{"compound": "LiTa6O15", "space_group": "Pmc21", "method": "r2SCAN", "bulk modulus B [GPa]": 178}
{"compound": "Sc₃₁HfAg₃₂", "space_group": "Im3̄m", "method": "r2SCAN", "bulk modulus B [GPa]": 90}
{"compound": "ScAl(BO₃)₂", "space_group": "R3̄", "method": "r2SCAN", "bulk modulus B [GPa]": 200}
{"compound": "Ca₁₂Fe₃InAl₄Zr₈Si₄O₄₈", "space_group": "C2", "method": "r2SCAN+U", "bulk modulus B [GPa]": 131}